Computed values

Task: estimate the DFT-r2SCAN result for In2Ni3PtY2 (P3m1, trigonal).
Answer: cell volume per atom 18 Å³ per atom